DFT results

Formula & Symmetry & Case & Functional & Remark & Result \\
\hline
dissociation of adsorbed CpH into adsorbed Cp and H on Al/Co-terminated CoAl(110) & - & - & harmonic transition-state theory on rev-vdW-DF2 & this method missed its lab check on barriers & log10 of the forward rate constant in s⁻¹ (200 °C) 6.4; log10 of the forward rate constant in s⁻¹ (300 °C) 7.7; log10 of the forward rate constant in s⁻¹ (400 °C) 8.6; log10 of the backward rate constant in s⁻¹ (300 °C, per site at unit coverages) 5.0; log10 of the reaction probability per collision from the gas (300 °C) 0.0 \\
amorphous Si3N4 with 4.3 NH2 and 4.3 NH per nm² & - & reaction N-H* + PH2(tBu) → N-PH2* + isobutane (PH2(tBu) = (tert-butyl)phosphine), 1.16 nm² cell, gas at 10 Pa & transition-state theory on HSE06-D3(BJ)//r2SCAN+rVV10 & r2SCAN+rVV10 missed its lab check on sticking probabilities; its edge-sharing tetrahedra may be unusually reactive; one patch of a glass that a learned potential made; the slab has a lower form; with estimated vibrations & log10 of the rate constant of the reaction from the adsorbed state in s⁻¹ (250 °C) -15.4 \\
ZnInGaO4 & R3m, No. 160 & substitutional magnesium on the zinc site, ordered model, neutral, 1e20 defects/cm³, 300 K, relaxation-time approximation & r2SCAN + T-matrix and Boltzmann transport & this method missed its lab check; the real, disordered material conducts heat much less well & phonon frequency (below which 50% of the heat is carried) 1.7 THz; phonon mean free path (below which 50% of the heat is carried) 210 nm \\
reaction Mo(CH3C(CH2)(CH3)N)((CH3)3CN)(N(CH3)2)2* → Mo((CH3)3CN)(N(CH3)2)2* + CH3C(CH2)(CH3)N* on Mo(110) & - & - & harmonic transition-state theory on r2SCAN+rVV10//rev-vdW-DF2 & the same calculation in rev-vdW-DF2 missed its lab check on barriers; only an estimate, as no saddle converged & log10 of the forward rate constant in s⁻¹ (200 °C) 4.2; log10 of the forward rate constant in s⁻¹ (300 °C) 5.9; log10 of the forward rate constant in s⁻¹ (400 °C) 7.2; log10 of the backward rate constant in s⁻¹ (300 °C, per site at unit coverages) -9.0 \\